DFT results

- SiO2 on Si(001) (model 4), Si atom (bonded to 1 F at 1.57 Å and 3 O at 1.61 to 1.62 Å; bonded to the added F; 3.4 Å into the amorphous SiO2 from the interface) at a Si dangling bond (backed by three O) with added F (charge 0; 2.6 Å into the amorphous SiO2 from the interface) in a stack: r²SCAN ΔSCF on HSE06 geometries (remark: atoms' shifts narrowly missed their lab check; one small model of the interface; the frozen core made Si's shifts 12% too large in test molecules; includes this model's interface dipole) Si 2p core-level shift relative to the mean binding energy inside defect-free Si 4.24 eV
- CH2CHC adsorbate on Mo5Si3(110), Si-terminated: optB88-vdW//rev-vdW-DF2 (remark: the same calculation in rev-vdW-DF2 missed its lab check) formation energy relative to CH4(g) and H2(g) 2.90 eV
- ordered Hf0.5Zr0.5O2 (space group Pc, No. 7), Ta(Hf)–Y(Zr) complex, polar orthorhombic phase, Hf and Zr in alternate (001) planes, charge 0, atom: Ta with 7 O at 1.93 to 2.26 Å, part of the defect: r2SCAN Ta Bader charge q (ground state) 2.93 e
- gas-phase proton-transfer reaction NbI5 + H2O2 → Nb(OOH)I4 + HI: ωB97M-V//ωB97X-D3(BJ) (remark: this method missed its lab check on transition metals' reaction enthalpies) molar reaction enthalpy ΔrH at T = 298 K -43.7 kJ/mol, reaction free energy ΔG at 100 °C and 1 bar -38.1 kJ/mol, reaction free energy ΔG at 200 °C and 1 bar -37.3 kJ/mol, reaction free energy ΔG at 300 °C and 1 bar -36.8 kJ/mol, reaction free energy ΔG at 400 °C and 1 bar -36.6 kJ/mol